Simulation summary

Ti<sub>4</sub>CoCu [P4/mmm] by AM05 => magnetization M 0.03 μ_B/atom
Hf<sub>2</sub>MnNi<sub>3</sub> [R-3m], UUDD spin arrangement by SCAN+rVV10 => magnetization M 0.00 μ_B/atom